Q: What does PBEsol ΔSCF on r2SCAN+rVV10 geometries give for an N atom (in a molecule with no bond to the surface; bonded to H, N and C; donating an H bond to O) of intact adsorbed benzotriazole on amorphous SiO$_{2}$ with 4.1 Si-CH$_{3}$ groups/nm² (adsorbed at an areal density of 0.69/nm²) (remark: its lab check passed, but had no case like this; one small patch, and a learned potential made the glass)?
A: The core-level N 1s binding energy (from the vacuum level of the adsorbate-free surface, calibrated to one measured line) is 405.44 eV.

Task: estimate the PBEsol ΔSCF on r2SCAN+rVV10 geometries result for a surface N atom (bonded to 3 Si; 1.6 Å below the surface's top heavy atom; one of 12 alike) of β-Si3N4(0001) with 6.0 Si-H and 6.0 NH per nm² (remark: its lab check passed, but had no case like this).
Answer: core-level N 1s binding energy (from the vacuum level, calibrated to one measured line) 401.63 eV